theta-Al2O3 (C2/m), nickel hopping between interstitial positions, path: the lowest for long-range travel along one line, charge 0
functional: DFT-r2SCAN
remark: not checked against measurements
migration barrier at a hydrostatic volume change of -1.5%: 0.421 eV
migration barrier at a hydrostatic volume change of +1.5%: 0.450 eV
migration barrier at -2% biaxial strain in the (001) plane: 0.361 eV
migration barrier at +2% biaxial strain in the (001) plane: 0.507 eV
migration barrier at -1% strain under uniaxial stress along [100]: 0.442 eV
migration barrier at +1% strain under uniaxial stress along [100]: 0.426 eV